First-principles data

## Si dangling bond (two O neighbors and one Si neighbor) near the interface between SiO₂ and Si₀.₇₅Ge₀.₂₅(110) pseudomorphically strained to Si, 1.4 Å into the amorphous SiO2 from interface 1, total charge 0, reaction: Si-H + NH3 → Si-NH2 + H2
HISS results
remark: one path at one site in one model; an end point may not be fully relaxed; more than one step, with one saddle converged; not checked against measurements
E(TS) w.r.t. isolated passivated site (q = 0) + gas-phase NH₃: 1.29 eV